DFT results

- Ag3VSe4 in P-43m, neutral V-on-Ag antisite, 32-atom cell: DFT (LDA) cell spin magnetic moment 1.993 μ_B, maximum local spin moment 1.104 μ_B
- BaFeO6I in P312, neutral v_O, supercell size: 27 atoms: DFT (PBEsol) (remark: not the ground state) cell spin magnetic moment 15 μ_B, maximum local spin moment 3.841 μ_B
- wurtz-stannite MgCu2SiS4, Ni_Mg, 1/4 substitution: vdW-DF2 cell spin magnetic moment 2 μ_B, maximum local spin moment 1.112 μ_B
- LaSF in P-6m2, Se substituting for F, 1 in 18: DFT (r2SCAN) cell spin magnetic moment 1 μ_B, maximum local spin moment 0.338 μ_B
- ZnN2O6 in Pa-3, neutral v_Zn, supercell size: 36 atoms: PBEsol+D3(BJ) cell spin magnetic moment 1.999 μ_B, maximum local spin moment 0.071 μ_B
- hexagonal perovskite Ba5Nb4O15, Co_Nb (3-fold site), 1/4 substitution: r²SCAN+rVV10 cell spin magnetic moment 4 μ_B, maximum local spin moment 2.461 μ_B
- thortveitite (Sc2Si2O7), Ni_Sc, 1/6 substitution: DFT (r2SCAN) cell spin magnetic moment 3.001 μ_B, maximum local spin moment 2.019 μ_B
- InAl2P3 in R3, Pb_Al (site 1 of 2), 1/16 substitution: DFT (PBEsol) (remark: doubtful) cell spin magnetic moment 0.248 μ_B, maximum local spin moment 0.033 μ_B
- ScV2AlO6 in R3, neutral Va_O (site 2 of 2), supercell size: 40 atoms: HISS cell spin magnetic moment 16 μ_B, maximum local spin moment 1.696 μ_B
- GeSi2N4 in P21/m, Ga_Si (site 2 of 2), 12.5% Ga doping: PBEsol+D3(BJ) (remark: doubtful: the moment doesn't fit the electron count, so bands are partly filled on this k-mesh) cell spin magnetic moment 0.749 μ_B, maximum local spin moment 0.269 μ_B
- orthorhombic MgGeN2, Ga_Ge, 1/8 substitution: DFT (r2SCAN) cell spin magnetic moment 0.926 μ_B, maximum local spin moment 0.190 μ_B
- Li3Tl2Br5 in C2/m, neutral v_Br (site 1 of 3), supercell size: 30 atoms: r²SCAN+rVV10 cell spin magnetic moment 1.001 μ_B, maximum local spin moment 0.037 μ_B
- SrTa4O11 in P6322, Mo_Ta (site 2 of 2), 1/8 substitution: BLYP cell spin magnetic moment 1 μ_B, maximum local spin moment 0.774 μ_B
- Mg3Cd3Se4Te2 in P1, neutral Mg vacancy (site 1 of 3), 24-atom cell: DFT (r2SCAN) (remark: doubtful: the moment doesn't fit the electron count, so bands are partly filled on this k-mesh) cell spin magnetic moment 1.777 μ_B, maximum local spin moment 0.317 μ_B
- MgO2 in Pa-3, B substituting for O, 6.25% B: mTASK cell spin magnetic moment 1 μ_B, maximum local spin moment 0.128 μ_B
- LiNbO3-type LiUO3, Na_Li, 1/8 substitution: vdW-DF2 cell spin magnetic moment 8 μ_B, maximum local spin moment 1.046 μ_B